Relaxed structures from a DFT study of the etch step (*N)(*O)2Si(NH2) + HF(g) + H2O(g) → (*O)2SiF(NH2) + *NH + H2O(g) (HF breaking the Si-N back bond, with H2O as the proton's relay) on amorphous Si2N2O with 1.7 NH2, 3.4 OH and 3.4 NH per nm²

They can include metastable forms, forms that only their symmetry keeps from distorting, and reference structures, such as a clean host or a free molecule. Many lattices were held, and may come from another functional. Learned potentials proposed many of the starting structures, and made any amorphous part.

A slab (1 F, 27 H, 38 N, 19 O and 35 Si atoms), relaxed in r2SCAN+rVV10 with the first 43 atoms held:
120
Lattice="10.922 0 0 0.0679 10.7905 0 0 0 25" pbc="T T F"
H 0.708 9.594 6
H 10.115 7.177 6.79
N 0.896 10.101 6.853
H 7.609 5.787 6.981
H 4.85 7.588 7.139
H 3.106 3.447 7.18
H 0.412 4.178 7.151
H 6.426 8.573 7.28
H 3.903 5.499 7.486
H 7.761 3.693 7.649
O 9.733 1.228 7.785
H 4.053 0.94 7.923
N 7.094 8.241 7.956
Si 10.594 10.637 7.956
N 2.712 3.195 8.079
Si 4.576 6.609 8.206
Si 7.427 6.565 8.23
Si 10.137 7.73 8.165
N 9.49 9.339 8.226
N 7.232 0.273 8.261
Si 1.631 9.395 8.302
H 3.095 9.39 8.338
N 7.762 3.069 8.437
Si 1.142 3.917 8.402
H 6.286 0.528 8.525
Si 8.35 1.501 8.583
N 0.922 7.84 8.628
Si 3.59 1.934 8.909
Si 7.85 9.495 8.861
N 6.018 6.035 9.082
N 8.939 6.819 9.06
N 0.775 10.541 9.269
N 3.588 7.161 9.469
O 0.424 2.97 9.571
N 1.164 5.246 9.554
Si 1.85 6.815 9.665
O 4.874 2.335 9.835
O 2.588 1.441 10.069
Si 8.107 3.356 10.133
N 8.503 1.684 10.305
N 9.365 4.446 10.44
Si 9.002 6.091 10.548
Si 0.161 4.258 10.594
Si 1.457 0.441 10.607
N 7.652 9.66 10.613
Si 6.164 5.467 10.729
N 6.687 3.829 10.954
Si 3.833 7.172 11.186
Si 7.767 0.538 11.256
Si 5.569 2.566 11.288
O 10.338 6.605 11.29
N 2.102 7.254 11.347
O 2.452 10.036 11.267
N 7.523 6.313 11.388
O 4.795 5.886 11.498
N 0.431 1.042 11.888
N 6.27 1.112 11.973
O 4.394 8.372 12.133
Si 1.803 8.781 12.06
N 0.133 9.107 12.056
O 4.587 3.364 12.284
N 0.412 4.019 12.325
Si 7.954 9.212 12.326
Si 10.423 7.643 12.547
N 8.797 10.73 12.538
Si 10.464 10.608 12.671
Si 0.826 2.42 12.872
Si 8.003 6.423 13.031
N 8.827 7.92 12.97
N 2.447 2.238 13.328
N 6.631 9.333 13.424
Si 5.928 0.177 13.454
Si 3.675 3.382 13.588
Si 3.984 8.976 13.646
Si 10.732 5.081 13.715
N 0.359 6.75 13.704
N 2.306 8.684 13.71
N 4.311 10.685 13.734
N 8.975 5.162 13.757
O 3.181 4.83 14.091
O 10.918 2.135 14.283
N 6.867 6.474 14.286
O 10.726 10.449 14.298
Si 3.253 1.127 14.388
O 6.596 1.001 14.714
Si 6.427 8.104 14.731
O 6.797 3.713 14.773
Si 1.379 7.67 14.772
N 4.37 2.429 14.867
N 4.754 8.219 14.948
Si 7.677 5.077 14.978
N 0.608 4.57 15.143
Si 0.343 0.844 15.223
Si 6.028 2.393 15.34
H 4.221 7.479 15.405
N 2.038 0.613 15.5
H 0.34 3.679 15.533
Si 2.244 5.01 15.453
H 10.75 9.038 15.557
N 2.358 6.675 15.773
O 0.542 8.493 15.913
H 2.245 10.483 15.914
O 7.299 8.437 16.067
H 3.435 3.427 16.384
N 8.037 5.275 16.622
H 9.593 0.689 16.673
O 10.527 0.919 16.662
O 2.809 4.11 16.681
H 6.878 9.081 16.663
H 2.205 6.909 16.75
H 8.229 6.229 16.907
N 6.209 2.35 17.048
H 8.678 4.639 17.077
H 3.199 0.946 17.321
H 6.658 1.537 17.454
H 6.519 3.203 17.498
H 4.559 1.651 17.664
F 5.996 10.192 17.737
H 5.12 10.649 17.758
O 3.982 0.883 17.89

A slab (1 F, 27 H, 38 N, 19 O and 35 Si atoms), relaxed in r2SCAN+rVV10 with the first 43 atoms held:
120
Lattice="10.922 0 0 0.0679 10.7905 0 0 0 25" pbc="T T F"
H 0.708 9.594 6
H 10.115 7.177 6.79
N 0.896 10.101 6.853
H 7.609 5.787 6.981
H 4.85 7.588 7.139
H 3.106 3.447 7.18
H 0.412 4.178 7.151
H 6.426 8.573 7.28
H 3.903 5.499 7.486
H 7.761 3.693 7.649
O 9.733 1.228 7.785
H 4.053 0.94 7.923
N 7.094 8.241 7.956
Si 10.594 10.637 7.956
N 2.712 3.195 8.079
Si 4.576 6.609 8.206
Si 7.427 6.565 8.23
Si 10.137 7.73 8.165
N 9.49 9.339 8.226
N 7.232 0.273 8.261
Si 1.631 9.395 8.302
H 3.095 9.39 8.338
N 7.762 3.069 8.437
Si 1.142 3.917 8.402
H 6.286 0.528 8.525
Si 8.35 1.501 8.583
N 0.922 7.84 8.628
Si 3.59 1.934 8.909
Si 7.85 9.495 8.861
N 6.018 6.035 9.082
N 8.939 6.819 9.06
N 0.775 10.541 9.269
N 3.588 7.161 9.469
O 0.424 2.97 9.571
N 1.164 5.246 9.554
Si 1.85 6.815 9.665
O 4.874 2.335 9.835
O 2.588 1.441 10.069
Si 8.107 3.356 10.133
N 8.503 1.684 10.305
N 9.365 4.446 10.44
Si 9.002 6.091 10.548
Si 0.161 4.258 10.594
Si 1.467 0.433 10.608
N 7.65 9.649 10.602
Si 6.158 5.463 10.73
N 6.677 3.822 10.964
Si 7.761 0.529 11.234
Si 3.83 7.173 11.19
O 2.461 10.01 11.227
Si 5.564 2.548 11.287
O 10.337 6.6 11.295
N 2.1 7.247 11.35
N 7.52 6.306 11.389
O 4.786 5.874 11.501
N 0.479 1.037 11.913
N 6.257 1.085 11.922
N 0.133 9.111 12.049
O 4.381 8.379 12.133
Si 1.805 8.782 12.05
O 4.576 3.257 12.349
N 0.46 4.005 12.327
Si 7.956 9.219 12.312
Si 10.424 7.649 12.545
N 8.798 10.736 12.509
Si 10.463 10.614 12.657
Si 0.874 2.4 12.93
Si 8.011 6.425 13.026
N 8.825 7.928 12.961
Si 5.869 0.178 13.394
N 6.617 9.345 13.391
N 2.432 2.194 13.602
Si 3.64 3.344 13.631
Si 3.968 9.028 13.638
Si 10.765 5.086 13.697
N 9.008 5.183 13.746
N 0.373 6.758 13.697
N 2.293 8.717 13.706
N 4.262 10.741 13.698
O 3.204 4.825 14.117
O 10.789 2.158 14.237
N 6.89 6.475 14.3
O 10.643 10.447 14.296
O 6.578 1.037 14.609
Si 6.42 8.114 14.686
Si 3.306 1.009 14.814
Si 1.372 7.704 14.763
O 6.955 3.704 14.869
N 4.756 8.231 14.915
N 4.445 2.575 15.023
Si 7.76 5.118 15.005
N 0.616 4.573 15.147
Si 0.153 0.888 15.217
Si 6.177 2.386 15.392
H 0.388 3.633 15.441
H 4.213 7.51 15.386
Si 2.241 5.046 15.451
H 10.738 9.065 15.517
N 1.794 0.687 15.658
H 4.021 3.057 15.842
N 2.357 6.711 15.757
O 0.496 8.493 15.899
O 7.338 8.476 16
F 4.11 0.441 16.203
H 1.977 10.706 16.314
H 7.138 9.328 16.401
H 9.256 1.073 16.521
O 10.217 1.039 16.599
N 8.142 5.37 16.635
O 2.866 4.184 16.683
H 2.227 6.948 16.735
H 8.391 6.322 16.882
N 6.52 2.212 17.043
H 8.747 4.714 17.109
H 1.767 1.74 17.343
H 2.27 3.645 17.27
H 5.986 1.525 17.559
H 6.64 3.056 17.587
O 1.522 2.395 18.029
H 0.562 2.299 18.07

A slab (1 F, 27 H, 38 N, 19 O and 35 Si atoms), relaxed in r2SCAN+rVV10 with the first 43 atoms held:
120
Lattice="10.922 0 0 0.0679 10.7905 0 0 0 25" pbc="T T F"
H 0.708 9.594 6
H 10.115 7.177 6.79
N 0.896 10.101 6.853
H 7.609 5.787 6.981
H 4.85 7.588 7.139
H 3.106 3.447 7.18
H 0.412 4.178 7.151
H 6.426 8.573 7.28
H 3.903 5.499 7.486
H 7.761 3.693 7.649
O 9.733 1.228 7.785
H 4.053 0.94 7.923
N 7.094 8.241 7.956
Si 10.594 10.637 7.956
N 2.712 3.195 8.079
Si 4.576 6.609 8.206
Si 7.427 6.565 8.23
Si 10.137 7.73 8.165
N 9.49 9.339 8.226
N 7.232 0.273 8.261
Si 1.631 9.395 8.302
H 3.095 9.39 8.338
N 7.762 3.069 8.437
Si 1.142 3.917 8.402
H 6.286 0.528 8.525
Si 8.35 1.501 8.583
N 0.922 7.84 8.628
Si 3.59 1.934 8.909
Si 7.85 9.495 8.861
N 6.018 6.035 9.082
N 8.939 6.819 9.06
N 0.775 10.541 9.269
N 3.588 7.161 9.469
O 0.424 2.97 9.571
N 1.164 5.246 9.554
Si 1.85 6.815 9.665
O 4.874 2.335 9.835
O 2.588 1.441 10.069
Si 8.107 3.356 10.133
N 8.503 1.684 10.305
N 9.365 4.446 10.44
Si 9.002 6.091 10.548
Si 0.161 4.258 10.594
Si 1.459 0.437 10.606
N 7.655 9.645 10.604
Si 6.164 5.466 10.729
N 6.686 3.827 10.95
Si 7.767 0.525 11.242
Si 3.833 7.174 11.187
Si 5.585 2.551 11.284
O 10.337 6.61 11.291
N 2.101 7.252 11.349
O 2.449 10.027 11.259
N 7.522 6.307 11.388
O 4.789 5.881 11.498
N 0.449 1.036 11.902
N 6.265 1.086 11.935
O 4.388 8.378 12.133
Si 1.799 8.778 12.062
N 0.129 9.106 12.083
O 4.63 3.326 12.331
N 0.426 4.024 12.325
Si 7.95 9.197 12.317
N 8.794 10.717 12.523
Si 10.411 7.638 12.558
Si 10.457 10.611 12.682
Si 0.839 2.427 12.868
Si 7.996 6.392 13.041
N 8.812 7.903 12.979
Si 5.946 0.191 13.443
N 2.463 2.263 13.364
N 6.618 9.327 13.403
Si 3.682 3.427 13.59
Si 3.987 8.999 13.644
N 8.96 5.122 13.748
Si 10.718 5.074 13.726
N 0.349 6.745 13.716
N 2.307 8.698 13.711
N 4.316 10.719 13.734
O 3.174 4.852 14.123
O 10.911 2.158 14.264
N 6.838 6.435 14.275
O 10.676 10.478 14.32
Si 3.231 1.113 14.415
O 6.648 1.037 14.632
Si 6.423 8.078 14.689
Si 1.366 7.692 14.77
O 6.733 3.647 14.864
N 4.758 8.231 14.942
N 4.354 2.494 14.961
Si 7.624 4.992 14.974
Si 0.306 0.879 15.224
N 0.606 4.566 15.164
H 4.216 7.498 15.398
N 1.998 0.621 15.493
H 0.337 3.665 15.53
Si 2.228 5.041 15.488
H 10.731 9.065 15.539
Si 6.096 2.204 15.65
H 3.881 2.935 15.77
N 2.343 6.708 15.778
O 0.52 8.518 15.901
O 7.348 8.423 16
H 2.237 10.547 16.002
H 7.169 9.281 16.4
F 5.167 1.022 16.626
N 8.131 5.321 16.575
O 10.533 1.054 16.674
H 9.582 1.227 16.714
O 2.906 4.237 16.705
H 8.231 6.313 16.769
H 2.203 6.952 16.754
H 8.961 4.842 16.905
N 6.97 2.528 17.093
H 2.723 3.443 17.279
H 7.294 3.47 17.273
H 3.765 1.609 17.688
H 2.243 1.448 17.775
H 6.68 2.061 17.938
O 2.962 2.024 18.064

A slab (1 F, 27 H, 38 N, 19 O and 35 Si atoms), relaxed in r2SCAN+rVV10 with the first 43 atoms held:
120
Lattice="10.922 0 0 0.0679 10.7905 0 0 0 25" pbc="T T F"
H 0.708 9.594 6
H 10.115 7.177 6.79
N 0.896 10.101 6.853
H 7.609 5.787 6.981
H 4.85 7.588 7.139
H 3.106 3.447 7.18
H 0.412 4.178 7.151
H 6.426 8.573 7.28
H 3.903 5.499 7.486
H 7.761 3.693 7.649
O 9.733 1.228 7.785
H 4.053 0.94 7.923
N 7.094 8.241 7.956
Si 10.594 10.637 7.956
N 2.712 3.195 8.079
Si 4.576 6.609 8.206
Si 7.427 6.565 8.23
Si 10.137 7.73 8.165
N 9.49 9.339 8.226
N 7.232 0.273 8.261
Si 1.631 9.395 8.302
H 3.095 9.39 8.338
N 7.762 3.069 8.437
Si 1.142 3.917 8.402
H 6.286 0.528 8.525
Si 8.35 1.501 8.583
N 0.922 7.84 8.628
Si 3.59 1.934 8.909
Si 7.85 9.495 8.861
N 6.018 6.035 9.082
N 8.939 6.819 9.06
N 0.775 10.541 9.269
N 3.588 7.161 9.469
O 0.424 2.97 9.571
N 1.164 5.246 9.554
Si 1.85 6.815 9.665
O 4.874 2.335 9.835
O 2.588 1.441 10.069
Si 8.107 3.356 10.133
N 8.503 1.684 10.305
N 9.365 4.446 10.44
Si 9.002 6.091 10.548
Si 0.161 4.258 10.594
Si 1.455 0.443 10.603
N 7.64 9.664 10.612
Si 6.162 5.464 10.729
N 6.686 3.829 10.952
Si 3.838 7.174 11.183
Si 7.763 0.543 11.261
Si 5.563 2.573 11.298
O 10.338 6.6 11.292
N 2.108 7.257 11.347
O 2.453 10.042 11.267
N 7.524 6.302 11.398
O 4.794 5.885 11.497
N 0.4 1.035 11.858
N 6.288 1.139 12.009
O 4.417 8.375 12.116
Si 1.808 8.784 12.056
N 0.135 9.1 12.054
O 4.594 3.373 12.302
N 0.418 4.019 12.321
Si 7.953 9.212 12.322
Si 10.425 7.638 12.549
N 8.794 10.726 12.533
Si 10.459 10.602 12.658
Si 0.817 2.404 12.839
Si 8.006 6.408 13.04
N 8.823 7.913 12.967
N 2.444 2.197 13.217
N 6.64 9.353 13.431
Si 5.953 0.219 13.499
Si 3.634 3.374 13.575
Si 4.018 8.982 13.63
Si 10.774 5.074 13.714
N 0.378 6.749 13.698
N 2.334 8.696 13.699
N 4.34 10.691 13.737
N 9.011 5.165 13.774
O 3.146 4.813 14.107
Si 3.22 1.108 14.34
O 10.921 2.138 14.256
N 6.892 6.45 14.322
O 10.716 10.448 14.281
Si 6.458 8.106 14.71
O 6.69 0.973 14.775
N 4.288 2.401 14.838
Si 1.4 7.683 14.755
N 4.786 8.209 14.934
Si 7.794 5.106 15.042
O 6.894 3.729 15.066
Si 0.33 0.847 15.209
N 0.626 4.567 15.161
N 2.025 0.572 15.447
H 4.245 7.465 15.377
Si 2.255 5.027 15.495
H 10.787 9.083 15.529
H 0.293 3.72 15.595
Si 6.795 2.254 15.755
H 4.177 2.787 15.767
N 2.383 6.703 15.752
H 2.232 10.43 15.832
O 0.545 8.497 15.889
O 7.393 8.484 16.002
H 7.495 9.427 16.166
H 9.636 1.301 16.631
N 8.476 5.272 16.593
O 10.581 0.945 16.652
N 8.233 2.127 16.732
H 9.195 5.983 16.68
H 2.26 6.951 16.729
O 2.888 4.304 16.78
H 8.655 3.05 16.86
F 5.714 2.147 16.952
H 2.393 1.386 17.192
H 2.679 3.438 17.217
H 7.848 5.338 17.384
H 8.01 1.787 17.663
O 2.711 1.959 17.92
H 3.651 1.758 18.002

A slab (1 F, 27 H, 38 N, 19 O and 35 Si atoms), relaxed in r2SCAN+rVV10 with the first 43 atoms held:
120
Lattice="10.922 0 0 0.0679 10.7905 0 0 0 25" pbc="T T F"
H 0.708 9.594 6
H 10.115 7.177 6.79
N 0.896 10.101 6.853
H 7.609 5.787 6.981
H 4.85 7.588 7.139
H 3.106 3.447 7.18
H 0.412 4.178 7.151
H 6.426 8.573 7.28
H 3.903 5.499 7.486
H 7.761 3.693 7.649
O 9.733 1.228 7.785
H 4.053 0.94 7.923
N 7.094 8.241 7.956
Si 10.594 10.637 7.956
N 2.712 3.195 8.079
Si 4.576 6.609 8.206
Si 7.427 6.565 8.23
Si 10.137 7.73 8.165
N 9.49 9.339 8.226
N 7.232 0.273 8.261
Si 1.631 9.395 8.302
H 3.095 9.39 8.338
N 7.762 3.069 8.437
Si 1.142 3.917 8.402
H 6.286 0.528 8.525
Si 8.35 1.501 8.583
N 0.922 7.84 8.628
Si 3.59 1.934 8.909
Si 7.85 9.495 8.861
N 6.018 6.035 9.082
N 8.939 6.819 9.06
N 0.775 10.541 9.269
N 3.588 7.161 9.469
O 0.424 2.97 9.571
N 1.164 5.246 9.554
Si 1.85 6.815 9.665
O 4.874 2.335 9.835
O 2.588 1.441 10.069
Si 8.107 3.356 10.133
N 8.503 1.684 10.305
N 9.365 4.446 10.44
Si 9.002 6.091 10.548
Si 0.161 4.258 10.594
Si 1.459 0.438 10.608
N 7.652 9.658 10.614
Si 6.161 5.466 10.728
N 6.688 3.829 10.954
Si 3.834 7.18 11.189
Si 7.765 0.537 11.254
Si 5.571 2.564 11.288
O 10.338 6.606 11.29
N 2.103 7.256 11.348
O 2.45 10.034 11.272
N 7.521 6.31 11.384
O 4.796 5.892 11.499
N 0.43 1.036 11.886
N 6.267 1.108 11.967
O 4.389 8.378 12.144
Si 1.806 8.779 12.071
N 0.135 9.107 12.077
O 4.601 3.367 12.293
N 0.417 4.016 12.322
Si 7.955 9.215 12.329
N 8.797 10.732 12.536
Si 10.42 7.641 12.551
Si 10.462 10.61 12.681
Si 0.833 2.413 12.862
Si 7.992 6.418 13.027
N 8.821 7.915 12.969
N 2.452 2.226 13.314
N 6.637 9.347 13.435
Si 5.925 0.192 13.463
Si 3.676 3.373 13.587
Si 10.735 5.076 13.699
N 8.976 5.156 13.746
N 0.361 6.739 13.7
N 2.307 8.677 13.723
Si 3.985 8.982 13.666
N 4.311 10.692 13.753
O 3.166 4.821 14.089
O 10.906 2.136 14.263
N 6.865 6.455 14.287
O 10.71 10.462 14.316
Si 3.25 1.134 14.416
O 6.596 1.045 14.694
Si 6.449 8.108 14.718
Si 1.371 7.67 14.777
N 4.357 2.442 14.884
O 6.752 3.762 14.945
N 4.776 8.212 14.949
Si 7.716 5.071 14.987
N 0.585 4.565 15.149
Si 0.349 0.86 15.221
Si 6.004 2.383 15.414
Si 2.225 5.003 15.438
H 4.248 7.474 15.412
N 2.021 0.682 15.51
H 0.333 3.642 15.47
H 10.76 9.067 15.518
N 2.339 6.66 15.783
O 0.482 8.455 15.901
O 7.367 8.525 16.004
H 2.294 0.116 16.31
H 3.431 3.391 16.305
H 7.709 7.779 16.512
N 8.304 5.307 16.565
H 9.602 0.904 16.731
O 10.561 0.991 16.682
O 2.799 4.062 16.653
H 9.258 5.634 16.659
H 2.195 6.898 16.759
N 6.255 2.242 17.091
H 8.096 4.623 17.279
H 5.815 1.443 17.538
H 6.048 3.059 17.651
H 1.939 2.958 17.855
F 3.659 0.713 17.95
H 0.926 1.792 17.997
H 2.892 1.28 18.189
O 1.71 2.187 18.412

A slab (1 F, 27 H, 38 N, 19 O and 35 Si atoms), relaxed in r2SCAN+rVV10 with the first 43 atoms held:
120
Lattice="10.922 0 0 0.0679 10.7905 0 0 0 25" pbc="T T F"
H 0.708 9.594 6
H 10.115 7.177 6.79
N 0.896 10.101 6.853
H 7.609 5.787 6.981
H 4.85 7.588 7.139
H 3.106 3.447 7.18
H 0.412 4.178 7.151
H 6.426 8.573 7.28
H 3.903 5.499 7.486
H 7.761 3.693 7.649
O 9.733 1.228 7.785
H 4.053 0.94 7.923
N 7.094 8.241 7.956
Si 10.594 10.637 7.956
N 2.712 3.195 8.079
Si 4.576 6.609 8.206
Si 7.427 6.565 8.23
Si 10.137 7.73 8.165
N 9.49 9.339 8.226
N 7.232 0.273 8.261
Si 1.631 9.395 8.302
H 3.095 9.39 8.338
N 7.762 3.069 8.437
Si 1.142 3.917 8.402
H 6.286 0.528 8.525
Si 8.35 1.501 8.583
N 0.922 7.84 8.628
Si 3.59 1.934 8.909
Si 7.85 9.495 8.861
N 6.018 6.035 9.082
N 8.939 6.819 9.06
N 0.775 10.541 9.269
N 3.588 7.161 9.469
O 0.424 2.97 9.571
N 1.164 5.246 9.554
Si 1.85 6.815 9.665
O 4.874 2.335 9.835
O 2.588 1.441 10.069
Si 8.107 3.356 10.133
N 8.503 1.684 10.305
N 9.365 4.446 10.44
Si 9.002 6.091 10.548
Si 0.161 4.258 10.594
Si 1.457 0.441 10.606
N 7.652 9.661 10.614
Si 6.162 5.468 10.73
N 6.687 3.83 10.954
Si 3.833 7.182 11.188
Si 7.766 0.54 11.258
Si 5.569 2.565 11.288
O 10.337 6.604 11.292
N 2.101 7.255 11.346
O 2.45 10.034 11.264
N 7.523 6.313 11.39
O 4.799 5.898 11.503
N 0.434 1.042 11.885
N 6.268 1.112 11.975
O 4.382 8.389 12.132
Si 1.799 8.782 12.058
N 0.128 9.109 12.051
O 4.587 3.361 12.285
N 0.421 4.016 12.323
Si 7.956 9.215 12.327
Si 10.423 7.645 12.546
N 8.797 10.733 12.54
Si 10.465 10.611 12.672
Si 0.834 2.414 12.873
Si 8.007 6.425 13.03
N 8.827 7.923 12.972
N 2.45 2.228 13.348
N 6.631 9.336 13.428
Si 5.917 0.181 13.458
Si 3.675 3.375 13.589
Si 3.964 8.993 13.65
Si 10.741 5.081 13.703
N 8.983 5.157 13.744
N 0.361 6.747 13.7
N 2.291 8.691 13.712
N 4.303 10.697 13.744
O 3.177 4.828 14.083
O 10.901 2.134 14.27
N 6.882 6.473 14.298
O 10.731 10.452 14.297
Si 3.255 1.131 14.445
O 6.597 1.007 14.713
Si 6.408 8.096 14.712
O 6.803 3.722 14.758
Si 1.369 7.678 14.775
N 4.378 2.447 14.887
N 4.741 8.197 14.922
Si 7.703 5.069 14.967
N 0.6 4.565 15.145
Si 0.339 0.853 15.227
Si 6.039 2.403 15.345
Si 2.236 5.011 15.439
H 4.199 7.474 15.393
N 2.015 0.687 15.536
H 0.374 3.631 15.455
H 10.762 9.067 15.535
N 2.346 6.672 15.775
O 0.504 8.472 15.91
O 7.247 8.442 16.083
H 2.256 0.004 16.249
H 3.465 3.425 16.243
H 9.547 0.728 16.617
O 2.836 4.074 16.635
N 8.126 5.234 16.612
H 6.833 9.144 16.599
O 10.487 0.929 16.651
H 2.203 6.913 16.752
H 9.001 4.807 16.897
H 8.13 6.202 16.923
F 4.436 0.034 17.003
N 6.302 2.449 17.046
H 6.902 3.207 17.362
H 6.539 1.579 17.506
H 4.118 0.769 17.586
H 4.678 2.458 18.022
H 3.13 2.536 18.113
O 3.884 1.992 18.381

A slab (1 F, 27 H, 38 N, 19 O and 35 Si atoms), relaxed in r2SCAN+rVV10 with the first 43 atoms held:
120
Lattice="10.922 0 0 0.0679 10.7905 0 0 0 25" pbc="T T F"
H 0.708 9.594 6
H 10.115 7.177 6.79
N 0.896 10.101 6.853
H 7.609 5.787 6.981
H 4.85 7.588 7.139
H 3.106 3.447 7.18
H 0.412 4.178 7.151
H 6.426 8.573 7.28
H 3.903 5.499 7.486
H 7.761 3.693 7.649
O 9.733 1.228 7.785
H 4.053 0.94 7.923
N 7.094 8.241 7.956
Si 10.594 10.637 7.956
N 2.712 3.195 8.079
Si 4.576 6.609 8.206
Si 7.427 6.565 8.23
Si 10.137 7.73 8.165
N 9.49 9.339 8.226
N 7.232 0.273 8.261
Si 1.631 9.395 8.302
H 3.095 9.39 8.338
N 7.762 3.069 8.437
Si 1.142 3.917 8.402
H 6.286 0.528 8.525
Si 8.35 1.501 8.583
N 0.922 7.84 8.628
Si 3.59 1.934 8.909
Si 7.85 9.495 8.861
N 6.018 6.035 9.082
N 8.939 6.819 9.06
N 0.775 10.541 9.269
N 3.588 7.161 9.469
O 0.424 2.97 9.571
N 1.164 5.246 9.554
Si 1.85 6.815 9.665
O 4.874 2.335 9.835
O 2.588 1.441 10.069
Si 8.107 3.356 10.133
N 8.503 1.684 10.305
N 9.365 4.446 10.44
Si 9.002 6.091 10.548
Si 0.161 4.258 10.594
Si 1.458 0.439 10.607
N 7.657 9.653 10.613
Si 6.16 5.464 10.727
N 6.686 3.827 10.954
Si 3.833 7.18 11.191
Si 7.768 0.533 11.251
Si 5.572 2.56 11.287
O 10.336 6.603 11.293
N 2.102 7.255 11.348
O 2.449 10.033 11.27
N 7.521 6.306 11.384
O 4.793 5.889 11.498
N 0.432 1.041 11.883
N 6.262 1.097 11.947
O 4.385 8.378 12.148
Si 1.803 8.779 12.068
N 0.13 9.104 12.065
O 4.62 3.35 12.323
N 0.416 4.015 12.325
Si 7.956 9.214 12.33
N 8.8 10.731 12.536
Si 10.417 7.641 12.551
Si 10.467 10.611 12.673
Si 0.831 2.411 12.872
Si 7.987 6.412 13.026
N 8.817 7.911 12.973
N 2.453 2.225 13.329
Si 5.916 0.192 13.444
N 6.632 9.349 13.428
Si 3.672 3.372 13.602
Si 10.741 5.075 13.703
N 0.362 6.739 13.697
N 2.3 8.685 13.721
Si 3.977 8.989 13.67
N 8.976 5.157 13.761
N 4.305 10.701 13.762
O 3.163 4.823 14.089
O 10.9 2.138 14.268
N 6.846 6.447 14.274
O 10.742 10.459 14.297
Si 3.236 1.133 14.444
O 6.601 1.077 14.647
Si 6.443 8.105 14.712
Si 1.364 7.677 14.776
N 4.348 2.449 14.922
O 6.785 3.768 15.039
Si 7.729 5.099 15.007
N 4.775 8.222 14.951
Si 0.334 0.861 15.237
N 0.589 4.574 15.156
Si 5.998 2.385 15.408
Si 2.229 5.019 15.448
H 4.244 7.496 15.428
N 2.007 0.714 15.548
H 0.346 3.653 15.492
H 10.769 9.09 15.493
N 2.34 6.678 15.78
O 0.459 8.453 15.891
O 7.366 8.496 16.003
H 3.41 3.399 16.266
H 2.287 0.209 16.387
H 7.842 7.745 16.386
N 8.369 5.44 16.545
H 9.559 0.594 16.634
O 10.464 0.924 16.649
H 9.371 5.568 16.625
O 2.828 4.095 16.653
H 2.219 6.931 16.756
N 6.154 2.192 17.116
H 5.959 1.243 17.429
H 7.969 5.081 17.398
H 7.05 2.474 17.496
F 3.805 0.236 17.734
H 3.706 1.11 18.181
H 4.68 2.695 18.262
H 3.197 3.106 18.334
O 3.837 2.493 18.728

A slab (1 F, 27 H, 38 N, 19 O and 35 Si atoms), relaxed in r2SCAN+rVV10 with the first 43 atoms held:
120
Lattice="10.922 0 0 0.0679 10.7905 0 0 0 25" pbc="T T F"
H 0.708 9.594 6
H 10.115 7.177 6.79
N 0.896 10.101 6.853
H 7.609 5.787 6.981
H 4.85 7.588 7.139
H 3.106 3.447 7.18
H 0.412 4.178 7.151
H 6.426 8.573 7.28
H 3.903 5.499 7.486
H 7.761 3.693 7.649
O 9.733 1.228 7.785
H 4.053 0.94 7.923
N 7.094 8.241 7.956
Si 10.594 10.637 7.956
N 2.712 3.195 8.079
Si 4.576 6.609 8.206
Si 7.427 6.565 8.23
Si 10.137 7.73 8.165
N 9.49 9.339 8.226
N 7.232 0.273 8.261
Si 1.631 9.395 8.302
H 3.095 9.39 8.338
N 7.762 3.069 8.437
Si 1.142 3.917 8.402
H 6.286 0.528 8.525
Si 8.35 1.501 8.583
N 0.922 7.84 8.628
Si 3.59 1.934 8.909
Si 7.85 9.495 8.861
N 6.018 6.035 9.082
N 8.939 6.819 9.06
N 0.775 10.541 9.269
N 3.588 7.161 9.469
O 0.424 2.97 9.571
N 1.164 5.246 9.554
Si 1.85 6.815 9.665
O 4.874 2.335 9.835
O 2.588 1.441 10.069
Si 8.107 3.356 10.133
N 8.503 1.684 10.305
N 9.365 4.446 10.44
Si 9.002 6.091 10.548
Si 0.161 4.258 10.594
Si 1.457 0.442 10.607
N 7.652 9.66 10.613
Si 6.164 5.467 10.729
N 6.688 3.829 10.954
Si 3.834 7.173 11.186
Si 7.766 0.538 11.256
Si 5.57 2.566 11.288
O 10.338 6.604 11.291
N 2.102 7.254 11.347
O 2.452 10.036 11.267
N 7.523 6.312 11.389
O 4.796 5.888 11.499
N 0.432 1.042 11.888
N 6.27 1.112 11.973
O 4.393 8.374 12.132
Si 1.802 8.781 12.059
N 0.132 9.108 12.054
O 4.589 3.365 12.285
N 0.411 4.018 12.327
Si 7.954 9.213 12.327
Si 10.423 7.644 12.546
N 8.797 10.731 12.538
Si 10.464 10.609 12.67
Si 0.827 2.419 12.873
Si 8.002 6.424 13.032
N 8.827 7.921 12.971
N 2.448 2.237 13.329
N 6.631 9.334 13.426
Si 5.928 0.177 13.454
Si 3.677 3.381 13.589
Si 3.982 8.977 13.646
Si 10.731 5.082 13.716
N 0.358 6.75 13.704
N 2.304 8.684 13.71
N 4.311 10.686 13.736
N 8.974 5.162 13.759
O 3.18 4.829 14.091
O 10.92 2.134 14.284
N 6.866 6.476 14.287
O 10.73 10.448 14.295
Si 3.254 1.127 14.392
O 6.598 1.002 14.713
Si 6.424 8.105 14.731
O 6.797 3.716 14.777
Si 1.378 7.67 14.772
N 4.372 2.428 14.869
N 4.751 8.217 14.946
Si 7.677 5.08 14.98
N 0.606 4.571 15.145
Si 0.344 0.843 15.223
Si 6.031 2.393 15.343
H 4.217 7.477 15.401
N 2.039 0.616 15.504
H 0.343 3.674 15.523
Si 2.242 5.01 15.452
H 10.749 9.038 15.557
N 2.357 6.675 15.772
O 0.54 8.491 15.913
H 2.249 10.489 15.928
O 7.287 8.439 16.073
H 3.449 3.436 16.37
N 8.037 5.283 16.624
H 9.589 0.692 16.666
O 10.525 0.915 16.66
O 2.811 4.105 16.676
H 2.212 6.911 16.749
H 6.857 9.085 16.661
H 8.214 6.244 16.901
N 6.219 2.353 17.049
H 8.703 4.666 17.069
H 3.174 0.997 17.34
H 6.628 1.522 17.46
H 6.564 3.196 17.493
H 4.528 1.7 17.695
F 5.937 10.213 17.697
H 5.071 10.69 17.749
O 3.952 0.932 17.916
